Computed values

1. Rb2Li2Zn2Te3S in No. 5: HSE06 computed bandgap energy 2.4 eV
2. alpha-P3N5 in C2/c, Se substituting for N (site 2 of 3), 1 in 20: PBEsol ΔE_sub 4.6 eV
3. Zr6FeZn in No. 12, neutral Zn vacancy (V_{Zn}), 32-atom cell, from the pure elements: HSE06 (remark: doubtful: it includes the strain energy of another functional's geometry) ΔEf 1.6 eV
4. Mg15Y in P-6m2, In substituting for Mg (site 5 of 5), 1 in 30: r2SCAN+SOC electronic density of states near the Fermi level (within about 0.4 eV) 0.447 states/eV per atom
5. NaLiB12C2 in No. 6: PBEsol mass per unit volume 2.482 g cm⁻³, mean nearest-neighbour distance 1.736 Å, lattice parameter along the a axis 5.321 Å, cell length b 4.719 Å, c-axis length 5.483 Å, lattice angle β of the conventional cell 116.8 °
6. 4H-ZnS in No. 186, Ge dopant on a S site (Ge_{S}) (site 1 of 2), 1 in 16: PBEsol (remark: doubtful: the moment doesn't fit the electron count, so bands are partly filled on this k-mesh) cell spin magnetic moment 0.625 Bohr magnetons, largest atomic spin magnetic moment 0.139 Bohr magnetons
7. TaNbNi in No. 70: r2SCAN electronic density of states near the Fermi level (within about 0.4 eV) 0.994 states/eV per atom
8. Mo2AsS2 in No. 11, (010)-oriented surface, 4.7 Å film: r2SCAN+rVV10 (remark: doubtful) electron work function 4.5 eV